DFT results

B3V3N8 in Pm
functional: GGA-PBE
theoretical band-gap energy: 0.32 eV

tetragonal barium titanium oxide in P4mm, (110) in-plane biaxial strain of +2.4%, no out-of-plane cell relaxation
functional: GW (G0W0 from PBEsol)
theoretical band-gap energy: 3.41 eV
measured: unstrained BaTiO3 (P4mm): band gap = 3.3 eV

GeSiO4 in Cmmm
functional: WC
theoretical band-gap energy: 2.89 eV

NiAuAg6In4 in Cm
functional: DFT-LDA
theoretical band-gap energy: 0.00 eV

Mo2Ru3 in P-3m1, under 2.5 GPa
functional: GGA-PBEsol
theoretical band-gap energy: 0.00 eV

NbSi3C4 in P3m1
functional: r2SCAN+rVV10
theoretical band-gap energy: 0.00 eV

CoZnO2 in P3m1, FM ordering
functional: PBE+U
theoretical band-gap energy: 0.43 eV

magnesium zirconium trioxide (MgZrO3) in R3c
functional: HSE06@PBE
theoretical band-gap energy: 6.80 eV

Mg2Zn3O5 in R-3m, under 3 GPa
functional: r²SCAN
theoretical band-gap energy: 2.36 eV
measured: Zn0.6Mg0.4O (alloy, wurtzite, P63mc): optical gap = 4.35 eV (film, 298 K, direct-gap plot, excitonic edge, barrier layer, optical transmittance)

cubic diamond (carbon)
functional: HSE06@PBE
theoretical band-gap energy: 5.22 eV
measured: band gap = 5.3 eV (diamond, 0 K)

cubic perovskite lead titanium oxide
functional: SCAN
theoretical band-gap energy: 1.98 eV

Ta3VO10 in Pm, under 20 GPa
functional: r2SCANh
theoretical band-gap energy: 2.78 eV

MgGeF4 in Pmn21
functional: rev-vdW-DF2
theoretical band-gap energy: 4.21 eV

WMoS3Se in P3m1
functional: r2SCAN+rVV10
theoretical band-gap energy: 0.79 eV

Hf2CN in C2/m, P-3m1 order
functional: r²SCAN
theoretical band-gap energy: 0.00 eV

Ru9Pt in P-6m2
functional: DFT-LDA
theoretical band-gap energy: 0.00 eV

Sn2SSeTe2 in P3m1
functional: rev-vdW-DF2
theoretical band-gap energy: 0.00 eV

W8CoNiSi2 in P422
functional: r²SCAN
theoretical band-gap energy: 0.00 eV

Ba6PtSnO2 in P4/mmm
functional: DFT-LDA
theoretical band-gap energy: 0.00 eV

Sc3Si6N11 in P4bm
functional: GGA-PBEsol
theoretical band-gap energy: 2.40 eV

Hf2Zr3O10 in C2/m
functional: PBE0@PBE
theoretical band-gap energy: 6.17 eV

Sn5Ge3O8 in Imm2, +0.75% (001) biaxial strain
functional: HSE06@PBE
theoretical band-gap energy: 0.92 eV

FePt2Ni9 in P4/mmm
functional: LAK
theoretical band-gap energy: 0.00 eV

Ag3As in Pmm2
functional: r²SCAN
theoretical band-gap energy: 0.00 eV